DFT results

a bilayer of HfSSe (S-Hf-Se from the bottom) on GaSe midway between AbbA BcA and AbbA CaB stacking, sites lettered from the bottom, anions in capitals, strained to a common lattice / rev-vdW-DF2 (remark: not checked against measurements) / potential step (top vacuum minus bottom vacuum): -59.0 mV
bilayer of H-WSeTe (Se-W-Te from the bottom) on H-WSeTe (Te-W-Se from the bottom) in AbA BcB stacking, registry given bottom first, anions in caps / rev-vdW-DF2 (remark: not checked against measurements) / potential step (top vacuum minus bottom vacuum): -72.3 mV / ω_shear (rigid layers): 14.8 cm^-1 / rigid-layer LBM frequency: 24.9 cm^-1 / valence band splitting at the K point (top two bands): 77 meV / avg. ESP at upper-layer atoms minus avg. ESP at lower-layer atoms: -71.3 mV
PtSSe-on-PtSe2 bilayer with the PtSSe layer ordered S-Pt-Se upward, in the intermediate stacking midway between AbC AbC and AbC BcA, sites labeled bottom to top, uppercase for anions and lowercase for cations, strained to the same lattice parameter / HSE06-D3(BJ) on r²SCAN+rVV10 geometries (remark: not checked against measurements) / potential step (top vacuum minus bottom vacuum): 647.9 mV
a bilayer of ZrSSe (S-Zr-Se from the bottom) midway between AbC AcB and AbC BaC stacking, sites lettered from the bottom, anions in capitals / rev-vdW-DF2 (remark: not checked against measurements) / potential step (top vacuum minus bottom vacuum): -73.3 mV